DFT results

Rb3SeO4H (P-43m) (on the lattice of Cs3SeO4H) was studied in GGA-PBEsol, where its static dielectric constant equals 10.9.